Computed values

With r2SCAN, we obtain for Ru at the fcc Cu Σ13 (510)[001] symmetric tilt boundary (replacing Cu at the most open boundary site, coverage of one solute atom per 0.98 nm²) (remark: this method missed its lab check) a segregation energy from a substitutional site in bulk Cu (negative if bound) of -0.28 eV.
With r2SCAN, we obtain for Sn at the Cu(111)/TaN(0001) coincidence interface with Ta-terminated WC-type TaN (0.66 nm² of interface per solute atom, surface cell ratio 4:3, relative rotation 30°, residual TaN strain -0.6% / -0.6%) (remark: not checked against measurements; an idealized interface, with no sites tried inside the TaN) a segregation energy from a substitutional site in bulk Cu (negative if bound) (most stable site) of -0.10 eV.